Formula & Symmetry & Functional & Remark & ΔH$_f$ [eV atom⁻¹] \\
\hline
Co3RuSi8 & Pm-3m & PET-OMat-S (machine-learned potential) & - & -0.4 \\
TiSn3S8 & R-3m & PBEsol & - & -0.6 \\
Hf$_3$SSe$_2$Te$_3$ & No. 156 & r2SCAN & doubtful: it includes the strain energy of another functional's geometry & -1.3 \\
WMoSe2Te2 & P-6m2 & PBEsol & doubtful: it includes the strain energy of another functional's geometry & -0.4 \\